Within r2SCAN, ZnIn7 (space group Fm-3m) is found to have an avg. Bader charge (Zn) of -0.09 e and an avg. Bader charge (In) of 0.01 e. Ni2CoAl (space group I4/mmm) was studied in r2SCAN, where its avg. Bader charge (Ni) equals -0.79 e, its avg. Bader charge (Co) equals -0.42 e and its avg. Bader charge (Al) equals 2.00 e. Within r2SCAN, Ti6MoNi5 (space group Immm) is found to have an avg. Bader charge (Ti) of 1.29 e, an avg. Bader charge (Mo) of -1.19 e and an avg. Bader charge (Ni) of -1.31 e. Within r2SCAN, Sr2ThF8 (space group I4/mmm) is found to have an avg. Bader charge (Sr) of 1.74 e, an avg. Bader charge (Th) of 3.02 e and an avg. Bader charge (F) of -0.81 e. Within r2SCAN, La2MgCo2 (space group Immm) is found to have an avg. Bader charge (La) of 1.03 e, an avg. Bader charge (Mg) of 1.05 e and an avg. Bader charge (Co) of -1.56 e. La2NiIr3Sb4 (space group P-4m2) was studied in r2SCAN, where its avg. Bader charge (La) equals 1.61 e, its avg. Bader charge (Ni) equals -0.23 e, its avg. Bader charge (Ir) equals -1.26 e and its avg. Bader charge (Sb) equals 0.20 e. Within r²SCAN+U, CoCrPaO6 (space group P-1) is found to have an avg. Bader charge (Co) of 1.47 e, an avg. Bader charge (Cr) of 2.13 e, an avg. Bader charge (Pa) of 2.99 e and an avg. Bader charge (O) of -1.10 e. Within r²SCAN+rVV10, C9H9N3O5 (space group P-1) is found to have an avg. Bader charge (C) of 0.28 e, an avg. Bader charge (H) of 0.13 e, an avg. Bader charge (O) of -0.63 e and an avg. Bader charge (N) of -0.18 e. Within r²SCAN+rVV10, C16H12N3O4Re (space group P-1) is found to have an avg. Bader charge (N) of -1.33 e, an avg. Bader charge (H) of 0.09 e, an avg. Bader charge (Re) of 1.59 e, an avg. Bader charge (C) of 0.39 e and an avg. Bader charge (O) of -1.23 e. V3Al2C (space group P4132) was studied in r2SCAN, where its avg. Bader charge (V) equals 0.77 e and its avg. Bader charge (C) equals -1.83 e. Within r2SCAN, Dy3Rh3Ga8 (space group Immm) is found to have an avg. Bader charge (Dy) of 1.58 e, an avg. Bader charge (Rh) of -0.96 e and an avg. Bader charge (Ga) of -0.23 e. Within r²SCAN+U, Li4CoAlO6 (space group C2) is found to have an avg. Bader charge (Li) of 0.90 e, an avg. Bader charge (Co) of 1.77 e, an avg. Bader charge (Al) of 2.58 e and an avg. Bader charge (O) of -1.32 e. Sr3Ga2Al3 (space group P63/mmc) was studied in r2SCAN, where its avg. Bader charge (Sr) equals 1.26 e, its avg. Bader charge (Ga) equals -1.79 e and its avg. Bader charge (Al) equals -0.07 e. Within r2SCAN, MgHf5Pd6 (space group Immm) is found to have an avg. Bader charge (Mg) of 1.55 e, an avg. Bader charge (Hf) of 1.66 e and an avg. Bader charge (Pd) of -1.64 e. Ni2ZnP (space group Pnma) was studied in r2SCAN, where its avg. Bader charge (Ni) equals 0.01 e, its avg. Bader charge (Zn) equals 0.48 e and its avg. Bader charge (P) equals -0.49 e. beta-krypton difluoride was studied in r²SCAN+rVV10, where its avg. Bader charge (Kr) equals 0.98 e and its avg. Bader charge (F) equals -0.49 e. Within r2SCAN, Ba2RhIrN2 (space group Pmmm) is found to have an avg. Bader charge (Ba) of 1.35 e, an avg. Bader charge (Rh) of -0.10 e, an avg. Bader charge (Ir) of -0.10 e and an avg. Bader charge (N) of -1.25 e. Rb6GeBr8 (space group R-3) was studied in r²SCAN+rVV10, where its avg. Bader charge (Rb) equals 0.84 e, its avg. Bader charge (Ge) equals 1.01 e and its avg. Bader charge (Br) equals -0.76 e. LiBH4 (space group Pnma) was studied in r2SCAN, where its avg. Bader charge (Li) equals 0.91 e, its avg. Bader charge (B) equals 1.77 e and its avg. Bader charge (H) equals -0.67 e. Ti2Fe2Ru2GaAl (space group P-4m2) was studied in r2SCAN, where its avg. Bader charge (Ti) equals 1.37 e, its avg. Bader charge (Fe) equals -0.54 e, its avg. Bader charge (Ru) equals -1.73 e, its avg. Bader charge (Ga) equals 0.03 e and its avg. Bader charge (Al) equals 1.75 e. Cu3OF5 (space group P1) was studied in r2SCAN, where its avg. Bader charge (Cu) equals 1.47 e, its avg. Bader charge (O) equals -0.92 e and its avg. Bader charge (F) equals -0.70 e. Within r²SCAN+rVV10, C36H20N10O10Pb2 (space group P-1) is found to have an avg. Bader charge (Pb) of 1.46 e, an avg. Bader charge (C) of 0.34 e, an avg. Bader charge (O) of -0.84 e, an avg. Bader charge (N) of -0.86 e and an avg. Bader charge (H) of 0.10 e. LaYInAl (space group F-43m) was studied in r2SCAN, where its avg. Bader charge (La) equals 1.09 e, its avg. Bader charge (Y) equals 1.43 e, its avg. Bader charge (In) equals -1.28 e and its avg. Bader charge (Al) equals -1.23 e. Within r2SCAN, Ca2Si3 (space group Cmcm) is found to have an avg. Bader charge (Ca) of 1.33 e and an avg. Bader charge (Si) of -0.89 e.